Simulation summary

crystal  space group  system  functional  remark  result
Pb3HgF8  Pm-3m  element: F, temperature: 800, vacancies: 0  PET-MAD, by classical dynamics  -  log10 of the F tracer diffusivity D* (or its upper limit) from 800 K MD simulations of the pristine crystal with a universal ML force field -4.87 cm²/s; decimal logarithm of the perfect-crystal fluorine-ion conductivity at 800 K (universal-potential molecular dynamics, estimate or upper limit) 0.31 S/cm; activation energy for F diffusion in the perfect crystal from MD with a universal potential 0.31 eV
Pb3Cl2F4  I4/mmm  element: F, temperature: 800, vacancies: 0  PET-MAD, by classical dynamics  -  log10 of the F tracer diffusivity D* (or its upper limit) from 800 K MD simulations of the pristine crystal with a universal ML force field -5.90 cm²/s; decimal logarithm of the perfect-crystal fluorine-ion conductivity at 800 K (universal-potential molecular dynamics, estimate or upper limit) -0.94 S/cm; activation energy for F diffusion in the perfect crystal from MD with a universal potential 0.60 eV
Cs2NaCaF5  Imma  element: F, temperature: 800, vacancies: 0  PET-MAD, by classical dynamics  an upper limit  log10 of the F tracer diffusivity D* (or its upper limit) from 800 K MD simulations of the pristine crystal with a universal ML force field -7.15 cm²/s; decimal logarithm of the perfect-crystal fluorine-ion conductivity at 800 K (universal-potential molecular dynamics, estimate or upper limit) -2.38 S/cm